Simulation summary

Within Meep, on r2SCAN+U with the gap of HSE06, orthorhombic Mn3V2O8 is found to have a wire-grid ER (248 nm) of 22.8 dB and a TM transmittance of the wire grid at 248 nm of 51 %.